Task: estimate the r²SCAN molecular dynamics result for one impact of a neutral 25 eV Ar atom on chlorinated monoclinic HfO2(-111), with 2.3 terminal Cl and 6.9 bridging Cl per nm² (incident along the normal, aimed at a point 0.1 Å from the highest Hf atom, on a line that passes 0.10 Å from Hf at the top and 1.27 Å from O 1.5 Å below the top, slab at 0 K) (remark: one trajectory, not a mean).
Answer: greatest depth of the Ar (below the host's highest atom, negative above it) -1.54 Å, closest approach of the projectile to any Cl atom 2.21 Å, closest approach of the projectile to any Hf atom 1.64 Å, closest approach of the projectile to any O atom 2.48 Å, greatest recoil energy of any of the slab's O atoms 0.94 eV and greatest recoil energy of any of the slab's Hf atoms 7.78 eV